Calculations on hübnerite (manganese tungsten oxide) with r2SCAN yield a net moment of 0.00 μB/atom. Calculations on tetragonal AlRhZn (I4mm) with r2SCAN yield a net moment of 0.10 μB/atom. Calculations on cubic Li4PbTl3 (Im-3m) with r2SCAN yield a net moment of 0.00 μB/atom. With r2SCAN, we obtain for rhombohedral IrNaS2 (R3m) a net moment of 0.00 μB/atom. With r2SCAN, we obtain for hexagonal AuPt2 (P6_3mc) a net moment of 0.00 μB/atom. Calculations on orthorhombic Hf3NiTe2Zr3 (Amm2) with r2SCAN yield a net moment of 0.00 μB/atom. With r²SCAN+rVV10, we obtain for tetragonal ordered Ba0.5Sr1.5Pt (P-4m2) a net moment of 0.00 μB/atom. With r2SCAN, we obtain for cubic Al2LiRu (Fm-3m) a net moment of 0.00 μB/atom. Calculations on trigonal Bi2Te (P-3m1) with r²SCAN+D4 yield a net moment of 0.00 μB/atom. Calculations on monoclinic ClO4Ta (C2/m) with r²SCAN+rVV10 yield a net moment of 0.00 μB/atom. Calculations on tetragonal P2Pt2Sr (I4/mmm) with r2SCAN yield a net moment of 0.00 μB/atom. Calculations on brannerite-type zinc metavanadate with PBEsol yield a net moment of 0.00 μB/atom.